DFT results

HSE06 hybrid DFT run on Ga2AsN in Pmc21 (remark: doubtful: it includes the strain energy of another functional's geometry) finished: excess enthalpy over a mechanical mixture of P63mc GaN and P63mc GaAs = 246.5 meV atom⁻¹